Computed values

When gaseous Nb(NtBu)F2 (name: (tert-butylimido)difluoroniobium) is calculated with ωB97X-D3(BJ), the zero-point energy is 3.566 eV.

We ran ωB97X-D3(BJ) on gaseous SiCl(NMe2)3 (name: chlorotris(dimethylamino)silane) and found that its zero-point energy is 6.876 eV.

When gaseous Zn(SiCl3)Cl⁻ (doublet, anion of: chloro(trichlorosilyl)zinc) is calculated with ωB97X-D3(BJ), the zero-point energy is 0.172 eV, the smallest harmonic wavenumber is 13 cm⁻¹ and the highest vibrational frequency in the harmonic approximation is 509 cm⁻¹.

When gaseous Mo(CO) (name: carbonylmolybdenum) is calculated with ωB97X-D3(BJ), the zero-point energy is 0.197 eV.

When gaseous CHClBr (name: bromochloromethyl radical) is calculated with ωB97X-D3(BJ), the zero-point energy is 0.416 eV.

We ran ωB97X-D3(BJ) on gaseous Ru(OH)3⁺ (triplet, cation of: trihydroxoruthenium) and found that its zero-point energy is 1.102 eV, its smallest harmonic wavenumber is 165 cm⁻¹ and its highest vibrational frequency in the harmonic approximation is 3751 cm⁻¹.

We ran ωB97X-D3(BJ) on gaseous CrCl4⁺ (doublet, cation of: chromium tetrachloride) and found that its zero-point energy is 0.182 eV, its smallest harmonic wavenumber is 115 cm⁻¹ and its highest vibrational frequency in the harmonic approximation is 598 cm⁻¹.

We ran ωB97X-D3(BJ) on gaseous TeI3⁻ (singlet, anion of: tellurium triiodide) and found that its zero-point energy is 0.042 eV.

We ran ωB97X-D3(BJ) on gaseous Rh(EtCp)(CO)2 (name: dicarbonyl(ethylcyclopentadienyl)rhodium) and found that its zero-point energy is 4.317 eV.

We ran ωB97X-D3(BJ) on gaseous WO (name: tungsten monoxide) (remark: a ground state's spin is unsure) and found that its zero-point energy is 0.070 eV and its vibrational constant ωe is 1132 cm⁻¹.

We ran ωB97X-D3(BJ) on gaseous B(allyl)Cl2 (name: (allyl)dichloroborane) and found that its zero-point energy is 2.110 eV.

We ran ωB97X-D3(BJ) on gaseous ZnClI⁺ (doublet, cation of: chloroiodozinc) and found that its zero-point energy is 0.050 eV.

We ran ωB97X-D3(BJ) on gaseous CH2CHO⁺ (singlet, rearranged, cation of: vinoxy radical) and found that its zero-point energy is 1.235 eV, its smallest harmonic wavenumber is 622 cm⁻¹ and its highest vibrational frequency in the harmonic approximation is 3282 cm⁻¹.

When gaseous B(OH)3⁺ (doublet, cation of: trihydroxyborane) is calculated with ωB97X-D3(BJ), the zero-point energy is 1.234 eV, the smallest harmonic wavenumber is 212 cm⁻¹ and the highest vibrational frequency in the harmonic approximation is 3830 cm⁻¹.

We ran ωB97X-D3(BJ) on gaseous OsBr⁺ (quintet, cation of: osmium monobromide) and found that its zero-point energy is 0.020 eV and its vibrational constant ωe is 327 cm⁻¹.

We ran ωB97X-D3(BJ) on gaseous Hf(NHMe)4⁺ (doublet, cation of: tetrakis(methylamido)hafnium) and found that its zero-point energy is 5.840 eV.